{"formula": "intermediate in the aqueous cleavage of the Al-O bond of AlCl2(H2O)-OAl(OH)2(H2O) (a cluster model of Al2O3) by H2O2 (keeping its O-O bond)", "case": "3 further explicit waters, etchant at 1 mol/L, a path on which the metal first binds the new group; at this point: with the bond whole and a new group other than water on the metal", "xc": "B3LYP-D4/C-PCM", "Al-O distance (bond to the leaving group) [Å]": 1.900}
{"formula": "the gas-phase dissociative ionization e⁻ + W(O)Et4 → WEt4 + O⁺ + 2 e⁻", "xc": "PBE0-D3(BJ)//ωB97X-D3(BJ)", "remark": "not checked against measurements", "thermochemical threshold energy at 0 K [eV]": 20.07}
{"formula": "(2×1) phase of H-covered Ge(001)", "case": "reaction SnH4(g) + H* → SnH3* + H2(g) (exchange with a surface group; the two bonds swap partners) at a surface Sn atom next to Ge, slab model with a 2.56 nm² lateral cell", "xc": "transition-state theory on RPBE//r2SCAN+rVV10", "remark": "not checked against measurements", "log10 of the rate of crossing the barrier in s⁻¹ (from the gas at 1 Torr, per free site, 300 °C)": -9.5, "log10 of the rate of crossing the barrier in s⁻¹ (from the gas at 1 Torr, per free site, 400 °C)": -7.7, "log10 of the rate of crossing the barrier in s⁻¹ (from the gas at 1 Torr, per free site, 500 °C)": -6.3}
{"formula": "zinc-blende gallium monophosphide", "sg": "F-43m", "case": "Ag incorporated on the Ga sublattice, spin state with total moment 2 μB for defect charge 0 and 1 μB for defect charge -1", "xc": "DD-r2SCAN", "remark": "the spin is unsure; from an extrapolated curve; such barriers missed their lab check, and real ones can be far lower", "classical capture barrier from the configuration-coordinate curves (hole capture at charge -1) [eV]": 0.40}
{"formula": "uncovered (111) face of Y₂O₃ in its bixbyite form", "case": "O atom (in C5H7O2; bonded to C, and to Y of the surface) of reacted acetylacetone (enol) (split into C5H7O2 (on Y) and H (on O)), 0.52 nm⁻² coverage", "xc": "r2SCAN ΔSCF on r2SCAN+rVV10 geometries", "remark": "not checked against measurements; other products may be lower", "core-level O 1s binding-energy shift (relative to O bonded to C in gaseous Hacac) [eV]": -0.61, "initial-state part of the O 1s shift (relative to O bonded to C in gaseous Hacac) [eV]": 0.74, "final-state (screening) part of the O 1s shift (relative to O bonded to C in gaseous Hacac) [eV]": -1.35}
{"formula": "Ge(110) surface with each topmost Ge atom bonded to one H atom", "case": "etch step (*Ge)(*GeH)2Ge(OH) + HF(g) → (*GeH)2GeF(OH) + *GeH (HF breaking the Ge-Ge back bond), simulation box with 1.36 nm² in-plane area", "xc": "transition-state theory on RPBE//r2SCAN+rVV10", "remark": "r2SCAN+rVV10 missed its lab check on barriers", "log10 of the rate of crossing the barrier in s⁻¹ (from the gas at 1 Torr, per free site, 25 °C)": -21.7, "log10 of the rate of crossing the barrier in s⁻¹ (from the gas at 1 Torr, per free site, 250 °C)": -11.0, "log10 of the rate of crossing the barrier in s⁻¹ (from the gas at 1 Torr, per free site, 600 °C)": -5.2, "log10 of the rate constant of crossing the barrier in s⁻¹ (from the adsorbed state, 25 °C)": -16.6, "log10 of the rate constant of crossing the barrier in s⁻¹ (from the adsorbed state, 250 °C)": -4.1}
{"formula": "free-standing Hf₀.₅Zr₀.₅O₂ slab (parent phase: polar orthorhombic Pca21, orientation: (001), cation layers: 6)", "case": "polarization along c, alternating Hf and Zr planes, 1×2 surface cell, 2 × (OH⁻ on +P, H⁺ on −P), 1 Ba on Hf sites and 1 O vacancy per 53 Å² cell, dopants in the surface cation layer on the −P side", "xc": "r2SCAN+rVV10", "remark": "not checked against measurements; sensitive to the arrangement of H", "change on doping in the vacuum-level step (polarization's positive face minus polarization's negative face) [eV]": -0.53}
{"formula": "HCOOH adsorbate on Ir(211) precovered with acetylacetonate (acac) at an areal density of 1.6 nm⁻²", "case": "1.82 nm² cell, acac: acetylacetonate", "xc": "rev-vdW-DF2", "remark": "this method missed its lab check on clean surfaces; the layer rearranges into a lower form than its reference; the search may have missed a lower arrangement of the layer; the clean surface's cell may differ in width", "change in adsorption energy from the clean surface (positive if weaker) [eV]": 0.12}
{"formula": "3R-moly disulfide", "case": "Ca incorporated on the Mo sublattice", "xc": "hybrid DFT (HSE06)", "remark": "a further charge may be stable", "highest stable charge [e]": 0.00}
{"formula": "amorphous GeO2", "case": "one HF molecule, at one cell's bottleneck, centred 1.33 Å from the nearest atom of the undisturbed glass, closest contact H to O 1.31 Å", "xc": "rev-vdW-DF2 on r2SCAN+rVV10 geometries", "remark": "not checked against measurements; a learned potential made the glass; the gas reacts beyond the saddle; one of the path's saddles is unconfirmed, so the barrier may be too low", "barrier to permeation (highest point of the easiest path through the glass, relative to the free gas) [eV]": 0.31, "barrier to diffusion (highest point of the easiest path through the glass, relative to the lowest site) [eV]": 0.84}
{"formula": "α-aluminum(III) oxide", "sg": "R-3c", "case": "Si–C complex (Si_Al–C_Al), charge +1, spin 1/2, about C3 symmetry, nucleus: O with 1 C at 1.39 Å and 3 Al at 1.97 to 2.17 Å, 1.39 Å from the atom with the most spin, mean of 3 alike", "xc": "hybrid DFT (HSE06)", "net p spin on the atom (in its PAW sphere) [electrons]": 0.041}
{"formula": "monoclinic hafnium(IV) oxide", "case": "Y–Ta complex (Y_Hf–Ta_Hf), charge +1, spin 1/2, about C1 symmetry, nucleus: O with 1 Ta at 1.90 Å, 1 Hf at 2.18 Å and 1 Y at 2.21 Å, 2.88 Å from the atom with the most spin", "xc": "PBEsol on HSE06 geometries", "isotropic ¹⁷O hyperfine coupling a [MHz]": -2.71, "axial ¹⁷O hyperfine coupling b (A∥ = a + 2b) [MHz]": -5.13, "quadrupole coupling eQVzz/h of ¹⁷O [MHz]": -0.47, "net spin on the atom (in its Voronoi cell) [electrons]": 0.032}